Computed values

formula  symmetry  case  method  remark  enthalpy of formation [eV per atom]  experimental value
tetragonal Al5Ni3PtRu  P4mm, #99  -  GGA-PBEsol  -  -0.7  -
monoclinic Mg3S2Se  Cm, #8  -  r²SCAN  -  -1.6  -
monoclinic ordered Ta0.5Nb0.5CrB2  Cm, #8  -  r²SCAN  -  -0.5  -
triclinic Hf2Mg4N5P3Ti2  P1, #1  -  GGA-PBEsol  -  -1.0  -
monoclinic F6K3Sc  C2/m, #12  -  r²SCAN  -  -3.6  -
monoclinic BiPd8Pt2  C2/m, #12  -  optPBE-vdW  doubtful: it includes the strain energy of another functional's geometry  -0.1  -
orthorhombic dinickel boride  Pnma, #62  -  PET-OMat-S (machine-learned potential)  -  -0.3  Ni2B (tetragonal, I4/mcm): formation enthalpy = -63.8 kJ/mol (298 K)
tetragonal Fe4NiPt4  I4/mmm, #139  -  PET-OMat-S (machine-learned potential)  -  -0.2  -
triclinic As3NO2Si4  P1, #1  -  GGA-PBEsol  -  -0.9  -
triclinic Br2Ca3O4Si  P-1, #2  -  r2SCAN+rVV10  doubtful: it includes the strain energy of another functional's geometry  -3.1  -
monoclinic Cs2SSr2Te2  C2/m, #12  -  MS2  doubtful: it includes the strain energy of another functional's geometry  -1.5  -
tetragonal ordered LaYAl0.5Ga1.5  P-4m2, #115  -  r²SCAN  -  -0.6  -
tetragonal LaPdRuSi2  I-4m2, #119  -  GGA-PBEsol  -  -0.9  -
rhombohedral SbScSe3  R3m, #160  freestanding sheet, number of layers: 1  r2SCAN+rVV10  -  -1.0  -
YInO3  P63cm  -  r2SCAN+D3(BJ)  -  -2.9  -
tetragonal gadolinium molybdate  -  -  SCAN+rVV10  doubtful: it includes the strain energy of another functional's geometry  -2.7  -
Y8InGa3O2  Pm  -  r²SCAN  -  -1.3  -
orthorhombic AsFe4La2N2P  Amm2, #38  -  r²SCAN  -  -0.8  -
SrAg2In5  Immm  -  HSE06  doubtful: it includes the strain energy of another functional's geometry  -0.2  -
trigonal NiPdSn2  P-3m1, #164  -  BEEF-vdW  doubtful: it includes the strain energy of another functional's geometry  -0.3  -
orthorhombic Ag3Au5Sn  Imm2, #44  -  MS-B86bl  doubtful: it includes the strain energy of another functional's geometry  -0.1  -
CuGaGe  F-43m  -  r²SCAN  -  0.0  -
tetragonal In2OSc4  I4/mmm, #139  -  GGA-PBEsol  -  -1.2  -
tetragonal AlMg3Sr4  P4/mmm, #123  -  HSE06  doubtful: it includes the strain energy of another functional's geometry  -0.1  -